Calculated properties

Task: estimate the PBEsol result for LuCo₂BGe (space group I4mm, No. 107).
Answer: volume 12.5 Å^3/atom

Q: What does PBEsol+DMFT give for TiCrNiAl (space group F-43m, No. 216) (+2.4% uniaxial strain along [001])?
A: The calculated band gap is 0.00 eV.